Computed values

harmonic transition-state theory on RPBE//rev-vdW-DF2 predicts that NH3* dissociation to NH2* + H* on F/Mo(321) with 10.8 F atoms/nm² (1.11 nm² of surface per periodic cell) (remark: any barrier to entering the layer is left out) has a log10 of the reaction probability per collision from the gas (300 °C, if the layer doesn't block it) of -11.8.